{"compound": "vapor-phase exchange reaction [Zr(N(CH3)2)4] + Al(CH3)3 → [Zr(N(CH3)2)3(CH3)] + [Al(N(CH3)2)(CH3)2]", "method": "ωB97X-D3(BJ)", "newly formed Zr–C bond distance in product 1 [Å]": 2.26, "Mayer bond order (MBO) of the newly formed Zr–C bond in the first product": 1.03, "partial atomic charge (Hirshfeld) on Zr in product 1 [e]": 0.65, "length of the newly formed Al–N bond in the second product [Å]": 1.78, "Mayer bond order between the newly bonded Al and N atoms in the second product": 1.14, "Hirshfeld atomic charge of Al in the second reaction product [e]": 0.57}